Calculated properties

Task: estimate the DD-PBE0 on HSE06 geometries result for a defect pair of an arsenic dopant on a nitrogen site and a lithium dopant on a gallium site in hexagonal gallium(III) nitride (charge -1, spin 1/2, about C3v symmetry, nucleus: Ga with 4 N at 1.89 to 1.97 Å, 3.57 Å from the atom with the most spin, mean of 6 alike) (remark: the isotropic part lacks core polarization).
Answer: A_iso(⁶⁹Ga) -13.4 MHz and axial hyperfine coupling constant b of ⁶⁹Ga (with A∥ = a + 2b) 0.24 MHz